Calculated properties

* Ca2MnS3 (calcium manganese sulfide) [No. 164], using the Ca2MgS3 cell parameters: DFT (PBEsol) mean electron effective mass 0.51 electron masses
* Mn2RhSe4 (manganese rhodium selenide) [No. 12], spiral order, spins rotating in 120° steps: HSE06 hybrid DFT net magnetic moment 0.00 μB per atom
* CaCu4Sb12 (calcium copper antimonide) [No. 204]: PET-OMat-S (machine-learned potential) bulk modulus 59 GPa
* Ag2Cu2TiS4 (silver copper titanium sulfide) [No. 121]: DFT-LDA formation energy -0.65 eV per atom
* CsLi3Ta4O12 (cesium lithium tantalum oxide) [No. 204]: DFT-LDA (remark: doubtful: it includes the strain energy of another functional's geometry) formation energy -2.93 eV per atom
* Mo-Pt-Ga compound MoPtGa [No. 65], +1% [100] uniaxial strain: HISS+SOC computed band gap 0.00 eV
* delafossite CuLaO2 [No. 166], (10-10) biaxial strain, ε_∥ = +1.6%, ε_⊥ = 0: HSE06 hybrid DFT computed smallest direct gap 4.000 eV, energy relative to the unstrained cell 7.208 meV/atom, mean in-plane stress, positive in tension 3.862 GPa
* Ti3Mo5 [Imm2]: EAM (force field) lowest optical phonon at the zone centre (negative if imaginary) 91.59 cm⁻¹
* Bi2Te3 [R-3m]: SCAN (remark: doubtful: it includes the strain energy of another functional's geometry) formation energy 0.03 eV per atom [experiment: formation enthalpy = -18.75 kcal/mol (298 K, thermochemical measurement)]
* Cd3SbBr3 [No. 221]: DFT-LDA density of states within about 0.2 eV of the Fermi level 0.194 states/eV per atom
* Co-Pd-Fe compound Co2PdFe4 [No. 107]: DFT (PBEsol) volume 11.6 Å³ per atom
* La3Pd4Si4 [Immm]: PET-OMAD-S (machine-learned potential) formation energy -0.99 eV per atom